Simulation summary

| Crystal | Space group | Method | Result |
|---|---|---|---|
| LaCoO3 (lanthanum cobaltite) | #15 | r²SCAN+U shifted to the HSE06 gap | refractive index extrapolated to infinite wavelength 2.28; electronic contribution to the dielectric constant 5.21; real refractive index (589 nm) 2.36; long-wavelength birefringence 0.117; optical birefringence at 589 nm 0.132; Abbe value 22 |
| UTlCsBr6 | #163 | r²SCAN+U shifted to the HSE06 gap | refractive index extrapolated to infinite wavelength 1.72; electronic contribution to the dielectric constant 2.97; real refractive index (589 nm) 1.77; long-wavelength birefringence 0.039; optical birefringence at 589 nm 0.047; Abbe value 24 |
| NpCs3S4 | #65 | r²SCAN+rVV10 shifted to the HSE06 gap | refractive index extrapolated to infinite wavelength 2.25; electronic contribution to the dielectric constant 5.06; real refractive index (589 nm) 2.16; long-wavelength birefringence 0.280; optical birefringence at 589 nm 1.295; absorption threshold for vertical transitions at α = 1 μm⁻¹ 1.70 eV |
| LaNaRb2Cl6 | #14 | r²SCAN+rVV10 shifted to the HSE06 gap | refractive index extrapolated to infinite wavelength 1.62; electronic contribution to the dielectric constant 2.62; real refractive index (589 nm) 1.64; long-wavelength birefringence 0.004; optical birefringence at 589 nm 0.004; Abbe value 49 |
| HgCdI4 | P-4m2 | r²SCAN shifted to the HSE06 gap + spin-orbit coupling | refractive index extrapolated to infinite wavelength 2.21; electronic contribution to the dielectric constant 4.89; real refractive index (589 nm) 2.42; long-wavelength birefringence 0.042; optical birefringence at 589 nm 0.005; absorption threshold for vertical transitions at α = 1 μm⁻¹ 2.29 eV |
| C10H12N4O4 | P21 | r²SCAN+rVV10 shifted to the HSE06 gap | refractive index extrapolated to infinite wavelength 1.73; electronic contribution to the dielectric constant 2.99; real refractive index (589 nm) 1.76; long-wavelength birefringence 0.146; optical birefringence at 589 nm 0.165; Abbe value 29 |
| Cd3TlCl7 | #12 | r²SCAN+rVV10 shifted to the HSE06 gap | refractive index extrapolated to infinite wavelength 1.96; electronic contribution to the dielectric constant 3.84; real refractive index (589 nm) 2.01; long-wavelength birefringence 0.049; optical birefringence at 589 nm 0.055; Abbe value 28 |
| ilmenite-type ZnSnO3 | R-3 | r²SCAN shifted to the HSE06 gap | refractive index extrapolated to infinite wavelength 1.97; electronic contribution to the dielectric constant 3.87; real refractive index (589 nm) 2.01; long-wavelength birefringence 0.043; optical birefringence at 589 nm 0.043; Abbe value 31 |